First-principles data

HSE gives the (110) tetragonal ordered Cd0.5Hg0.5Te surface (space group I-42d) (thickness t = 11.5 Å) an electron affinity of 4.02 eV.
GGA-PBEsol gives the (10-10) trigonal Ca2SnTe3 surface (space group P-3m1) (thickness t = 11.6 Å) an electron affinity of 2.85 eV.